First-principles data

compound, space group, system, theory, remark, result
cassiterite (tin(IV) oxide), -, "Hg_Sn defect, charge +1, spin 1/2, about C2h symmetry, nucleus: O with 1 Hg at 2.04 Å and 2 Sn at 2.11 Å, 3.01 Å from the atom with the most spin, mean of 2 alike", HSE06, -, net p spin on the atom (in its PAW sphere) 0.029 electrons
Pt2Si, I4/mmm, "free-standing 0.41 nm thick (112) film, 2 atomic layers, 300 K, current along [11-1]", PBEsol + non-self-consistent spin-orbit coupling on rescaled r2SCAN geometries, not checked against measurements, ballistic conductance per width (Fermi level shifted by -0.2 eV) 3.95 G₀/nm; ballistic conductance per width (Fermi level shifted by -0.1 eV) 4.31 G₀/nm; ballistic conductance per width (Fermi level shifted by +0.1 eV) 4.87 G₀/nm; ballistic conductance per width (Fermi level shifted by +0.2 eV) 5.28 G₀/nm
V_O in a-In-W-Zn-O (In:W:Zn = 3:1:2), -, -, DD-PBE0, a learned potential made the glass; not checked against measurements, "standard deviation over sites of the lowest single-hop barrier (charge +2, the vacancy moves) 0.31 eV"
A-lanthanum sesquioxide, -, "Ge_La-Hᵢ pair, charge +2, C1 symmetry, local vibrational mode: the highest of 3 found about its light atoms, mainly a stretch of O-H", r²SCAN, -, share of the mode's kinetic energy (on the defect's H) 0.94; share of the mode's kinetic energy (on an O 0.97 Å from the defect's H) 0.06; angle of the motion from the c axis (for the defect's H) 48 degrees